{"compound": "am-InGaZnO₄", "system": "O atom (of a hydroxyl; neighbours Ga at 1.87 Å (which has 5 O), In at 2.10 Å (6 O); H at 0.995 Å; 1.0 Å from the defect) at interstitial H (charge +1; as a hydroxyl; nearest metals Ga at 2.3 Å, In at 2.6 Å, Ga at 2.6 Å, Zn at 2.7 Å and Ga at 2.9 Å), 1 eV broadening, energy scale calibrated to ZnO's measured peak", "method": "r²SCAN with half a core hole", "remark": "not checked against measurements; a learned potential made the glass", "peak photoabsorption cross section in the single-peaked O K-edge spectrum [Mb]": 1.41}